Calculated properties

We ran r2SCAN on HSE06 geometries on N on O's site next to interstitial H in MgO (space group Fm-3m) (charge +1, spin 1/2, about Cs symmetry, nucleus: Mg with 1 H at 1.94 Å, 5 O at 1.96 to 2.14 Å and 1 N at 2.29 Å, 2.29 Å from the atom with the most spin, mean of 2 alike) (remark: the isotropic part lacks core polarization) and found that its A_iso(²⁵Mg) is 2.52 MHz and its axial component b of the ²⁵Mg hyperfine tensor (A_∥ = A_iso + 2b) is -0.55 MHz.